First-principles data

Sr8Fe2Ru2O13 [C2/m]; r2SCAN; mean local plus induced spin moment per Fe atom 4.61 Bohr magnetons; mean local plus induced spin moment per Ru atom 1.45 Bohr magnetons
InCrBr6 [C2]; r2SCAN+U+rVV10; mean local plus induced spin moment per Cr atom 3 Bohr magnetons
La-Co-Sn compound La₂Co₃Sn [R3̄m, No. 166]; r2SCAN; mean local plus induced spin moment per Co atom 1.26 Bohr magnetons
ZrCrSi [Pnma]; r2SCAN; mean local plus induced spin moment per Cr atom 2.51 Bohr magnetons